Simulation summary

1. P6/mmm LaZn5(10-10) on C2/c Ba2ZnO3(001): r2SCAN+rVV10 (remark: this method failed a lab check: work of separation) interfacial work of separation 1.24 J m-2